Simulation summary

crystal  case  functional  remark  thermochemical threshold at 0 K [eV]
gas-phase ion-pair formation e⁻ + TiF4(NCMe) → TiF4⁻ + MeCN⁺ + e⁻  NCMe: acetonitrile  B2GP-PLYP-D3(BJ)//ωB97X-D3(BJ)  not checked against measurements  10.98
gas-phase dissociative electron capture by [NbCl5]2 to give NbCl5 and the NbCl5⁻ anion  -  r²SCAN-D4//ωB97X-D3(BJ)  not checked against measurements  -2.48
gas-phase dissociative ionization e⁻ + Nb(OEt) → Nb + OEt⁺ (rearranged) + 2 e⁻  -  PBE0-D3(BJ)//ωB97X-D3(BJ)  not checked against measurements  10.42
GeH2⁻ + H2O channel of dissociative attachment to GeH2(OH2) in the gas phase  -  CCSD(T)//ωB97X-D3(BJ)  not checked against measurements  -0.62
gas-phase dissociative electron attachment e⁻ + MgH(tBu) → Mg(tBu) + H⁻  -  CCSD(T)//ωB97X-D3(BJ)  not checked against measurements  2.15
gas-phase dissociative electron attachment e⁻ + AsCl2(NHtBu) → AsCl2 + NHtBu⁻  -  B2GP-PLYP-D3(BJ)//ωB97X-D3(BJ)  not checked against measurements  2.13
dissociative attachment process e + NbCl4(NCO) → Cl + NbCl3(NCO)⁻ in the gas phase  -  r²SCAN-D4//ωB97X-D3(BJ)  not checked against measurements  0.81
gas-phase dissociative electron attachment e⁻ + SnMe3(NSi2H6) → SnMe3 + NSi2H6⁻  -  PBE0-D3(BJ)//ωB97X-D3(BJ)  not checked against measurements  0.78
gas-phase dissociative ionization e⁻ + Ta(iPr)Cl4 → TaCl4 + iPr⁺ + 2 e⁻  -  PBE0-D3(BJ)//ωB97X-D3(BJ)  not checked against measurements  9.39
gas-phase dissociative ionization e⁻ + Ru(NMe2)2 → Ru(NMe2)⁺ + NMe2 + 2 e⁻  -  PBE0-D3(BJ)//ωB97X-D3(BJ)  not checked against measurements; a ground state's spin is unsure  9.48
production of OH⁻ plus YH2 by dissociative attachment of a free electron to vapor-phase YH2(OH)  -  PBE0-D3(BJ)//ωB97X-D3(BJ)  not checked against measurements  3.85
OH⁻ formation from gaseous TaCl(OH) by electron-induced ion-pair dissociation, leaving TaCl⁺  -  r²SCAN-D4//ωB97X-D3(BJ)  not checked against measurements; a ground state's spin is unsure  11.42
gas-phase dissociative ionization e⁻ + Zr(NMe2)2(OH)2 → Zr(NMe2)(OH)2 + NMe2⁺ + 2 e⁻  -  B2GP-PLYP-D3(BJ)//ωB97X-D3(BJ)  not checked against measurements; a ground state's spin is unsure; the ion is taken intact, though it has a lower isomer  12.56
electron-impact fragmentation of WOF4(AsH3) gas into the anion WOF4⁻ and the cation AsH3⁺  -  ωB97M-V//ωB97X-D3(BJ)  not checked against measurements  7.57
gas-phase dissociative electron attachment e⁻ + dmbd → CH3C(CH2)C(CH2)2 + H⁻  parent molecule: 2,3-dimethyl-1,3-butadiene  PBE0-D3(BJ)//ωB97X-D3(BJ)  not checked against measurements  3.10
gas-phase ion-pair dissociation e⁻ + RhHCl → RhH⁺ + Cl⁻ + e⁻  -  r²SCAN-D4//ωB97X-D3(BJ)  not checked against measurements  8.42
Li(OH)(g) + e⁻ → Li(g) + OH⁻(g)  -  CCSD(T)//ωB97X-D3(BJ)  not checked against measurements  2.65
dissociative ionization of gaseous ZrF(OH)3 to ZrF(OH)2⁺ + OH + 2e⁻ by electron impact  -  ωB97M-V//ωB97X-D3(BJ)  not checked against measurements  12.23
Sc(OH)2⁻ + OH channel of dissociative attachment to Sc(OH)3 in the gas phase  -  PBE0-D3(BJ)//ωB97X-D3(BJ)  not checked against measurements  4.71
OH⁻ formation from gaseous Ca(OH)2 by electron-induced ion-pair dissociation, leaving Ca(OH)⁺  -  CCSD(T)//ωB97X-D3(BJ)  not checked against measurements  8.48
the gas-phase dissociative ionization e⁻ + IMe → C4H5N2⁺ (SMILES C[N+]1=[C-][N]C=C1) + CH3 + 2 e⁻  parent molecule: 1,3-dimethylimidazol-2-ylidene  PBE0-D3(BJ)//ωB97X-D3(BJ)  -  11.61
the gas-phase dissociative electron attachment e⁻ + InMePh → InMe⁻ + Ph  -  B2GP-PLYP-D3(BJ)//ωB97X-D3(BJ)  not checked against measurements  1.47
gas-phase dissociative ionization e⁻ + HfH(NMe2) → Hf(NMe2)⁺ + H + 2 e⁻  -  PBE0-D3(BJ)//ωB97X-D3(BJ)  not checked against measurements; the spin-orbit correction may lower a closed shell slightly too much  8.75
dissociative attachment process e + MoH2Cl3 → H + MoHCl3⁻ in the gas phase  -  B2GP-PLYP-D3(BJ)//ωB97X-D3(BJ)  not checked against measurements  -0.51